SrMgSF2 [P4mm, no. 99] | PBEsol | elastic stiffness c33 54.36 GPa | elastic stiffness c44 23.87 GPa | polycrystalline Poisson's ratio ν (Hill average) 0.313 | polycrystalline longitudinal elastic wave velocity vl 5.274 km s⁻¹ | polycrystalline shear wave velocity 2.753 km s⁻¹ | Debye temperature (elastic) 355.1 K
CuCNTe [P63mc, no. 186] | PBEsol+D3 | elastic stiffness c33 157.1 GPa | elastic stiffness c44 5.41 GPa | polycrystalline Poisson's ratio ν (Hill average) 0.390 | polycrystalline longitudinal elastic wave velocity vl 3.928 km s⁻¹ | polycrystalline shear wave velocity 1.669 km s⁻¹ | Debye temperature (elastic) 197.8 K
SrCaS2O8 [P-3m1, no. 164] | PBEsol | elastic stiffness c33 87.89 GPa | elastic stiffness c44 32.52 GPa | polycrystalline Poisson's ratio ν (Hill average) 0.325 | polycrystalline longitudinal elastic wave velocity vl 5.608 km s⁻¹ | polycrystalline shear wave velocity 2.857 km s⁻¹ | Debye temperature (elastic) 388.9 K
Ti3S4Te2 [P-3m1] | rVV10 | elastic stiffness c33 45.83 GPa | elastic stiffness c44 10.95 GPa | polycrystalline Poisson's ratio ν (Hill average) 0.261
Y3Pt2CuAl3 [P-62m, no. 189] | PBEsol | elastic stiffness c33 149.0 GPa | elastic stiffness c44 69.41 GPa | polycrystalline Poisson's ratio ν (Hill average) 0.317 | polycrystalline longitudinal elastic wave velocity vl 4.692 km s⁻¹ | polycrystalline shear wave velocity 2.426 km s⁻¹ | Debye temperature (elastic) 303.1 K
Ba2Al3Ag [R-3m, no. 166] | PBEsol | elastic stiffness c33 84.03 GPa | elastic stiffness c44 30.02 GPa | orientationally averaged unscreened plasma frequency 4.082 eV | intraband plasma energy for polarisation parallel to the basal plane 3.920 eV | ħω_p,c 4.389 eV | ρ0λ averaged over transport directions 18.12 10⁻¹⁶ Ω m²
Hf2ZrAgN [P4/mmm, no. 123] | PBEsol | elastic stiffness c33 326.8 GPa | elastic stiffness c44 72.15 GPa | orientationally averaged unscreened plasma frequency 4.097 eV | intraband plasma energy for polarisation parallel to the basal plane 3.990 eV | ħω_p,c 4.304 eV | ρ0λ averaged over transport directions 14.33 10⁻¹⁶ Ω m²
SnPbGe2 [P3m1, no. 156] | rev-vdW-DF2 | elastic stiffness c33 74.95 GPa | elastic stiffness c44 18.97 GPa | polycrystalline Poisson's ratio ν (Hill average) 0.264 | polycrystalline longitudinal elastic wave velocity vl 3.308 km s⁻¹ | polycrystalline shear wave velocity 1.874 km s⁻¹ | Debye temperature (elastic) 195.0 K
Nb5Ni [P4/mmm, no. 123] | HSE06 | elastic stiffness c33 264.8 GPa | elastic stiffness c44 19.22 GPa | polycrystalline Poisson's ratio ν (Hill average) 0.429 | polycrystalline longitudinal elastic wave velocity vl 5.073 km s⁻¹ | polycrystalline shear wave velocity 1.784 km s⁻¹ | Debye temperature (elastic) 236.5 K
Cu3SbTe4 [I-42m, no. 121] | PBEsol | elastic stiffness c33 73.29 GPa | elastic stiffness c44 24.96 GPa | polycrystalline Poisson's ratio ν (Hill average) 0.355 | polycrystalline longitudinal elastic wave velocity vl 3.617 km s⁻¹ | polycrystalline shear wave velocity 1.715 km s⁻¹ | Debye temperature (elastic) 191.1 K
Ba2Ca2SbTe2Cl [I4/mmm, no. 139] | PBEsol | elastic stiffness c33 55.25 GPa | elastic stiffness c44 11.47 GPa | largest normal-mode wavenumber at the simulation cell's Brillouin-zone center 152.3 cm^-1 | polycrystalline Poisson's ratio ν (Hill average) 0.249 | polycrystalline longitudinal elastic wave velocity vl 3.516 km s⁻¹ | polycrystalline shear wave velocity 2.031 km s⁻¹
Zr3S5Te [P3m1, no. 156] | optPBE-vdW | elastic stiffness c33 29.74 GPa | elastic stiffness c44 7.12 GPa | polycrystalline Poisson's ratio ν (Hill average) 0.237
PdCuSbO [P4/nmm, no. 129] | PBEsol | elastic stiffness c33 89.82 GPa | elastic stiffness c44 3.40 GPa | polycrystalline Poisson's ratio ν (Hill average) 0.439
KAgZrF6 [P312] | HSE12+SOC | elastic stiffness c33 18.65 GPa | elastic stiffness c44 9.36 GPa | polycrystalline Poisson's ratio ν (Hill average) 0.322 | polycrystalline longitudinal elastic wave velocity vl 3.064 km s⁻¹ | polycrystalline shear wave velocity 1.571 km s⁻¹ | Debye temperature (elastic) 195.8 K
LaPdZnGe2 [I-4m2, no. 119] | PBEsol | elastic stiffness c33 171.3 GPa | elastic stiffness c44 45.36 GPa | polycrystalline Poisson's ratio ν (Hill average) 0.304 | polycrystalline longitudinal elastic wave velocity vl 4.563 km s⁻¹ | polycrystalline shear wave velocity 2.421 km s⁻¹ | Debye temperature (elastic) 302.9 K
YZnSi [I41md, no. 109] | HISS | elastic stiffness c33 219.8 GPa | elastic stiffness c44 68.52 GPa | polycrystalline Poisson's ratio ν (Hill average) 0.194 | polycrystalline longitudinal elastic wave velocity vl 6.080 km s⁻¹ | polycrystalline shear wave velocity 3.747 km s⁻¹ | Debye temperature (elastic) 456.0 K
CsRbCa2Sb2 [P4mm, no. 99] | PBEsol | elastic stiffness c33 29.11 GPa | elastic stiffness c44 5.82 GPa | polycrystalline Poisson's ratio ν (Hill average) 0.287 | polycrystalline longitudinal elastic wave velocity vl 2.918 km s⁻¹ | polycrystalline shear wave velocity 1.596 km s⁻¹ | Debye temperature (elastic) 153.7 K
Ti3Ta2NbC6 [P-3m1] | PBEsol | elastic stiffness c33 544.3 GPa | elastic stiffness c44 234.4 GPa | polycrystalline Poisson's ratio ν (Hill average) 0.210 | polycrystalline longitudinal elastic wave velocity vl 8.123 km s⁻¹ | polycrystalline shear wave velocity 4.919 km s⁻¹ | Debye temperature (elastic) 740.3 K
LaIr3Ni2 [P6/mmm] | PBEsol | elastic stiffness c33 370.7 GPa | elastic stiffness c44 101.2 GPa | orientationally averaged unscreened plasma frequency 4.719 eV | intraband plasma energy for polarisation parallel to the basal plane 4.909 eV | ħω_p,c 4.314 eV | ρ0λ averaged over transport directions 9.495 10⁻¹⁶ Ω m²
BaPt2Zn4 [I4/mmm, no. 139] | PBEsol | elastic stiffness c33 260.7 GPa | elastic stiffness c44 33.90 GPa | polycrystalline Poisson's ratio ν (Hill average) 0.331 | polycrystalline longitudinal elastic wave velocity vl 3.926 km s⁻¹ | polycrystalline shear wave velocity 1.974 km s⁻¹ | Debye temperature (elastic) 256.1 K
NbZr4TiN6 [P4mm, no. 99] | PBEsol | elastic stiffness c33 584.7 GPa | elastic stiffness c44 118.9 GPa | polycrystalline Poisson's ratio ν (Hill average) 0.256 | polycrystalline longitudinal elastic wave velocity vl 8.242 km s⁻¹ | polycrystalline shear wave velocity 4.723 km s⁻¹ | Debye temperature (elastic) 697.8 K
CsCu4P3 [R-3m, no. 166] | PBEsol | elastic stiffness c33 133.0 GPa | elastic stiffness c44 28.75 GPa | polycrystalline Poisson's ratio ν (Hill average) 0.315 | polycrystalline longitudinal elastic wave velocity vl 4.429 km s⁻¹ | polycrystalline shear wave velocity 2.303 km s⁻¹ | Debye temperature (elastic) 293.1 K
TiV2RuN4 [P-3m1] | PBEsol | elastic stiffness c33 807.3 GPa | elastic stiffness c44 189.4 GPa | polycrystalline Poisson's ratio ν (Hill average) 0.248 | polycrystalline longitudinal elastic wave velocity vl 9.217 km s⁻¹ | polycrystalline shear wave velocity 5.337 km s⁻¹ | Debye temperature (elastic) 850.7 K
SrMgS2O8 [R-3] | PBEsol | elastic stiffness c33 77.57 GPa | elastic stiffness c44 40.43 GPa | polycrystalline Poisson's ratio ν (Hill average) 0.241 | polycrystalline longitudinal elastic wave velocity vl 5.541 km s⁻¹ | polycrystalline shear wave velocity 3.237 km s⁻¹ | Debye temperature (elastic) 470.7 K